Within RPBE//rev-vdW-DF2, the formation of SiBrCl* and an adsorbed chlorine atom from SiBrCl2* on silicon-terminated C49-type TiSi2(021) (Miller indices for a < c < b) (remark: not checked against measurements) is found to have a reaction energy relative to isolated adsorbed species, without coadsorbate interactions of -0.51 eV. SrZrO3 crystallized in a perovskite lattice (SG Pnma, σij = 0, pseudocubic a ≤ b ≤ c) was studied in LDA (remark: the same calculation in r2SCAN+rVV10 missed its lab check), where its frequency of the soft mode polarized along a equals 115 1/cm, its wavenumber of the soft transverse optical phonon polarised along b equals 153 1/cm, its c-axis soft-mode frequency equals 153 1/cm, its ratio of the soft-mode dielectric strength to the ionic permittivity along a equals 0.28, its soft-mode fraction of the ionic dielectric tensor component ε_ion,bb equals 0.13 and its soft-mode fraction of the ionic dielectric constant along c equals 0.13. Within r²SCAN+rVV10, a free-standing Hf0.5Zr0.5O2 slab (parent phase: polar orthorhombic Pca21, orientation: (100), cation layers: 2) (polarization along the c axis, alternating Hf/Zr layers, coverage of 2 H2O per 26 Å² on each surface) (remark: not checked against measurements) is found to have a film-center polar displacement along the bulk polar direction divided by the bulk polar displacement of 99 %, a magnitude of the in-plane cation off-centering relative to the anions at the slab center of 0.286 angstrom and an out-of-plane cation displacement relative to the anions at the slab centre (towards the positive face) of 0.005 angstrom. Within harmonic transition-state theory on optB88-vdW//rev-vdW-DF2, SiHN(CH3)2(ads) → SiN(CH3)2(ads) + H(ads) on the Mo(111) surface (remark: the same calculation in rev-vdW-DF2 missed its lab check on barriers) is found to have a log10(k1/s⁻¹), forward step, T = 200 °C of 11.5, a log10(k1/s⁻¹), forward step, T = 300 °C of 11.8, a log10(k1/s⁻¹), forward step, T = 400 °C of 12.0 and a log10 of the reverse rate constant in s⁻¹ at 300 °C, per site at unit coverages of 8.8. Within ωB97M-V//ωB97X-D3(BJ), the gas-phase dissociative ionization e⁻ + SnCl2(NMe3) → SnCl2⁺ + NMe3 + 2 e⁻ (remark: not checked against measurements) is found to have a thermodynamic energy threshold E_thr at 0 K of 11.10 eV. gaseous GeMe(NH2)3 (name: triamino(methyl)germane) was studied in ωB97M-V//ωB97X-D3(BJ) (remark: not checked against measurements), where its ionization energy without geometry relaxation equals 9.10 eV and its adiabatic ionization energy (AIE) equals 8.37 eV. the reaction Ni(EtCp)2* → Ni(EtCp)* + (EtCp)* on Al/Ni-terminated NiAl(110) was studied in optB88-vdW//rev-vdW-DF2 (remark: the same calculation in rev-vdW-DF2 missed its lab check; the saddle is mainly another motion than the bond's breaking), where its forward activation barrier from the adsorbed reactant equals 0.78 eV and its transition-state energy relative to the gas-phase reactant equals -0.36 eV. Within transition-state theory on optB88-vdW//r²SCAN+rVV10, the reaction [C2H3O2]* + Hf(MeCp)2Me(OMe) → Me* + [C2H3O2]Hf(MeCp)2(OMe)* (Hf(MeCp)2Me(OMe) = methoxo(methyl)bis(methylcyclopentadienyl)hafnium) at a full inhibitor layer of acetic acid (bound by AcOH → C2H3O2* + ½ H2; 7.4 per nm²), less one molecule per cell, on bare W(110) (1.48 nm² cell, gas at 10 Pa) (remark: not checked against measurements; from a constrained structure, not a true saddle; with estimated vibrations) is found to have a log10[k(250 °C)/s⁻¹] for the adsorbed precursor state reacting of -36.6. The mean line of the regular O atoms 3 to 5.5 Å from the metal in the amorphous HfO2 in a stack of metal-insulator-metal stack (amorphous HfO2, TaN(001) electrodes, O excess of 4.8 atoms/nm²) was studied in PBEsol ΔSCF on r²SCAN geometries (remark: one small model of the interface; the stack has a lower, rebuilt form; the oxide's binding energies are probably too high), where its O 1s core-level binding energy referenced to EF and calibrated against one experimental peak equals 531.12 eV. Within r²SCAN with HSE06 band edges + a polaron self-interaction correction, a gallium-on-tin substitution (GaSn) in rutile stannic oxide (#136) (optimal growth conditions for doping, Ga at -3.57 eV and Sn at -3.41 eV on a chemical-potential scale where the pure elements are 0) (remark: not checked against measurements) is found to have a defect formation energy of the 0 charge state for EF at the valence band edge of 2.18 eV. Within r²SCAN-D4//ωB97X-D3(BJ), the HfCl2⁺ + Cl + 2e⁻ channel in electron ionization of gaseous HfCl3 (remark: not checked against measurements) is found to have a thermodynamic energy threshold E_thr at 0 K of 12.76 eV. Within ωB97X-D3(BJ), gaseous SnCl3(NHtBu)⁻ (doublet, anion of: (tert-butylamido)trichlorotin) is found to have a zero-point vibrational energy of 3.845 eV. The recoil ejection of Al from the surface of bare Al(100) (kick 50° from the outward normal at a random open azimuth to the Al atom, which has 8 Al-Al bonds to the surface and is outermost, 1.27 nm² cell at 0 K, one trajectory after a recoil of 7.923 eV) was studied in r²SCAN molecular dynamics, where its E_kin,⊥ of the Al atom at 10.91 fs equals 3.12 eV, its E_kin,⊥ of the Al atom at 21.13 fs equals 3.17 eV, its E_kin,⊥ of the Al atom at 31.61 fs equals 3.17 eV, its E_kin,⊥ of the Al atom at 42.28 fs equals 2.87 eV, its E_kin,⊥ of the Al atom at 54.71 fs equals 2.46 eV and its E_kin,⊥ of the Al atom at 66.2 fs equals 2.01 eV. A surface O atom (bonded to 2 Ga, and to Si of the adsorbate; 0.2 Å above the adsorbate-free surface's top heavy atom) beside the adsorbed product of the step SiMe3(NMe2) → SiMe3* + NMe2* on bare (010)-oriented β-Ga2O3 surface (θ = 0.73 nm⁻²) was studied in r²SCAN ΔSCF on r²SCAN+rVV10 geometries (remark: its lab check passed, but had no case like this; the surface is metastable, as it has a lower form; the product may have lower forms), where its BE(O 1s) relative to E_vac of the surface prior to adsorption (single-line experimental calibration) equals 537.40 eV, its EB(O 1s) − EB(substrate O 1s) equals 1.06 eV, its initial-state part of BE(O 1s) − BE(substrate O 1s) equals 0.92 eV and its relaxation contribution to the O 1s chemical shift with respect to the substrate peak equals 0.14 eV. monolayer HfSe2 on a polar monolayer of α-In2Se3-type Ga2Se3 (1×1 on 1×1 cells, the polar layer strained to fit, the polar layer's dipole away from HfSe2, which lies on its sixfold side) was studied in rev-vdW-DF2 with spin-orbit coupling (remark: not checked against measurements), where its E_VBM(Γ) − E_vac (top side) equals -5.489 eV, its fraction of the VBM probability density in layer 1 from the bottom equals 1 %, its fraction of the VBM probability density in layer 2 from the bottom equals 99 %, its vacuum-aligned CBM at M (top-side vacuum reference) equals -5.233 eV, its share of the CBM partial charge density in layer 1 from the bottom equals 14 % and its share of the CBM partial charge density in layer 2 from the bottom equals 86 %. Within HSE06, Pb on Al's site in zinc-blende AlAs (F-43m) is found to have a Pb–As nearest-neighbour bond length for charge +1 of 2.64 angstrom, a magnitude of the Pb displacement from its lattice site for defect charge +1 of 0.09 angstrom, a Pb–As nearest-neighbour bond length for charge -1 of 2.74 angstrom and a magnitude of the Pb displacement from its lattice site for defect charge -1 of 0.85 angstrom. Within HSE06 on r²SCAN geometries, an O atom (bonded to 2 Ga and 1 Zn; 3.23 Å from the defect) at an O vacancy (charge +2; the missing O was bonded to 1 In, 1 Ga and 2 Zn; nearest metals Zn at 2.2 Å, In at 2.5 Å, Ga at 2.7 Å, Zn at 3.0 Å and In at 3.5 Å) in amorphous InGaZnO4 generated with a cooling rate of 3 K/ps (remark: such values missed their lab check; a learned potential made the glass; includes a lasting rearrangement of the glass) is found to have a ¹⁷O quadrupole coupling constant (C_Q) of -4.89 MHz. Within HSE06+rVV10 on r²SCAN+rVV10 geometries, a single Au atom on free-standing graphene with a mono-H-terminated divacancy (4 rim atoms, one H each) (remark: the same calculation in r2SCAN+rVV10 missed its lab check) is found to have a binding energy at the most stable site, relative to the free atom (positive = bound) of 0.70 eV, a transition-state energy relative to the isolated atom, for passage through the sheet of 1.52 eV, an energy relative to an adatom on the pristine sheet at its deepest site of -0.39 eV and a ΔETS for passing through the sheet (ref. adatom on pristine sheet) of 1.83 eV. Within ωB97M-V/C-PCM//B3LYP-D4, the aqueous cleavage of the Si-O bond of SiH-O at a corner of the cage Si4O6, whose other corners bear H (a cluster model of hydrogen silsesquioxane) by water (pure water, 3 explicit water molecules added, via the associative pathway) (remark: this method missed its lab check; in ωB97M-V/SMD it lies below a neighboring minimum, so is no barrier from that side) is found to have a TS2 free energy vs. free reactants (2 H transfers, 25 °C) of 60.5 kJ/mol and a Gibbs energy ΔG at 25 °C of the third TS referenced to the separated reactants (Si–O bond rupture accompanied by 2 hydrogen transfers) of 63.2 kJ/mol. Within ωB97M-V//ωB97X-D3(BJ), the gas-phase dissociation MoO2(OiPr)⁺ → MoO(OiPr) + O⁺ (remark: not checked against measurements) is found to have a dissociation energy (T = 0 K) of 11.49 eV. V_O–H complex near the a-Al2O3/a-InGaZn4O7 interface (0.7 Å from interface 1 on the amorphous Al2O3 side) was studied in HSE06 (remark: one site in one model), where its spin-only total magnetic moment of the supercell, charge state +1 equals 0.00 μB, its nearest-neighbour distance of the H atom (H–Al), q = +1 equals 1.704 angstrom and its IAO charge on the hydrogen atom (q = +1) equals -0.34 e. A Ga atom (bonded to 4 O; 3.44 Å from the defect) at interstitial H (charge -1; as a hydroxyl; nearest metals In at 2.6 Å, In at 2.7 Å, Ga at 2.8 Å, In at 2.8 Å and In at 3.0 Å) in a-In-Ga-O (cation ratio In:Ga = 1:1) was studied in LAK on r²SCAN geometries (remark: such values missed their lab check; a learned potential made the glass; the structure isn't a minimum in HSE06; metals trap two of the electrons, and in HSE06 such forms are almost never as stable as charge +1; includes a lasting rearrangement of the glass), where its C_Q (e²qQ/h) of ⁷¹Ga equals 19.9 MHz. An O atom (in C2H6AlO3; bonded to C and O; accepting an H bond from O) of the adsorbed product of the step O-AlMe2* + O3 → O-AlMe(OOOMe)* (earlier: AlMe3 monomer binds at O-H and loses Me as CH4) on hydroxylated α-Al2O3(0001) surface with 15.3 bridging OH groups per nm² (θ = 0.73 nm⁻²) was studied in r²SCAN+rVV10 (remark: the product may have lower forms), where its r(O-C) equals 1.42 angstrom, its length of the O–O bond equals 1.46 angstrom, its H···A hydrogen-bond length (accepted from O) equals 1.95 angstrom and its height above the topmost non-hydrogen atom of the adsorbate-free surface equals 2.7 angstrom. Within r2SCAN, nitrogen incorporated in place of oxygen in an amorphous oxide of In, Ga and Zn in the atomic ratio 1:4:1 (site: O, original bonds: O–Ga 1.83 Å, O–Ga 1.87 Å, O–In 2.25 Å) (remark: a learned potential made the glass; not checked against measurements, and a related check on crystals missed; a single hole may be bound too weakly; one site in one model) is found to have an Ec − ε(1+/0) of 1.52 eV, an Ec − ε(0/1−) of 0.48 eV, an ε(1+/0) − Ev of 0.56 eV and an ε(0/1−) − Ev of 1.60 eV.